DFT (r2SCAN) gives VMn2Sb3 [P63/mcm] an E_f of -0.23 eV/atom.

DFT (r2SCAN) predicts that orthorhombic ZrReTc [Imma] has a bulk modulus of 245 GPa.

hybrid DFT (HSE06) gives orthorhombic Mg3Nb2O8 [Cmce] a calculated band gap of 6.25 eV.

DFT (PBE) predicts that orthorhombic Sr3BrCl2F3 [Pmmn] has a net magnetization of 0.00 μ_B/atom.

r2SCAN+U gives LiWF5 [P4/n] a maximum on-site magnetic moment of 0.92 μB, a net magnetization of 0.00 T and an energy change from FM to the most stable non-FM ordering of -39 meV per magnetic atom.

DFT (r2SCAN) gives monoclinic K3Cu8Te2S4 [C2/m] a net magnetization of 0.00 μ_B/atom.

DFT (r2SCAN) gives orthorhombic BaSiH2 [Pnma] a mass per unit volume of 3.80 g/cc, an E_coh of 3.29 eV/atom and an electronic DOS g(EF) of 0.045 per eV per atom.

r2SCAN+rVV10 predicts that orthorhombic vanadium(III) oxide hydroxide [Pca2_1] has an E_f of -2.11 eV/atom.

DFT (r2SCAN) predicts that rhombohedral ordered Cs0.5Rb0.5F [R-3m] has a calculated Eg^dir of 6.48 eV.

DFT (PBEsol) predicts that tetragonal ScMgIn [I4mm] (remark: the magnetic order is undecided) has a maximum on-site magnetic moment of 0.30 μB, a net magnetization of 0.00 T, an absolute DOS spin polarization at EF of 0.0 % and an energy change from FM to the most stable non-FM ordering of -2 meV per magnetic atom.

r2SCAN+rVV10 gives Mg5N2TeF2 [I4/mmm] an E_f of -1.67 eV/atom.

DFT (PBE) gives rhombohedral Ti5SnS4 [R-3m] a mass per unit volume of 5.06 g/cc, a decomposition energy ΔEd (compound minus competing phases) of 77 meV per atom, an E_coh of 5.37 eV/atom and an electronic DOS g(EF) of 0.81 per eV per atom.

r2SCAN+U predicts that tetragonal Cs6V2Br5F7 [P4mm] has an average volume per atom of 26.4 Å³/atom.

DFT (r2SCAN) predicts that orthorhombic Rb2NaOsO6 [Imm2] has a mass per unit volume of 5.18 g/cc, a decomposition energy ΔEd (compound minus competing phases) of -4 meV per atom and an E_coh of 4.19 eV/atom.

DFT (r2SCAN) predicts that tetragonal PbHg2F4 [P4/nmm] has an average volume per atom of 17.5 Å³/atom.

G0W0 with the Bethe-Salpeter equation (from r2SCAN) gives tetragonal KB(OH)4 [I4_1/a] (remark: estimated for the indirect exciton, with the direct one at 8.02 eV) a calculated G0W0+BSE optical gap of 7.78 eV.

r2SCAN+rVV10 gives trigonal EuZn2P2 [P-3m1] an E_f of -0.87 eV/atom.

r2SCAN+U gives monoclinic yttrium chromate(VI) [C2] a mass per unit volume of 3.03 g/cc and a decomposition energy ΔEd (compound minus competing phases) of 33 meV per atom.

DFT (r2SCAN) gives tetragonal RbKCu2F6 [P4/mcc] a maximum on-site magnetic moment of 0.72 μB, a net magnetization of 0.00 T and an energy change from FM to the most stable non-FM ordering of -56 meV per magnetic atom.

r2SCAN+D4 gives GeAsTe [R3m] a mass per unit volume of 5.88 g/cc, a decomposition energy ΔEd (compound minus competing phases) of 38 meV per atom and an electronic DOS g(EF) of 0.08 per eV per atom.

DFT (r2SCAN) predicts that tetragonal BaRh2SnGe [I4mm] has an average volume per atom of 22.9 Å³/atom.

DFT (r2SCAN) gives monoclinic MgGe2F6 [C2/c] a modulus of elasticity in shear of 6.3 GPa and a tensile modulus of 16.1 GPa.

DFT (r2SCAN) gives trigonal Na3NiO3 [P-3m1] a mass per unit volume of 3.15 g/cc, a decomposition energy ΔEd (compound minus competing phases) of 71 meV per atom and an E_coh of 3.66 eV/atom.

r2SCAN+rVV10 predicts that rhombohedral Cs3Rb2CuSb2 [R-3m] has an average volume per atom of 40.8 Å³/atom.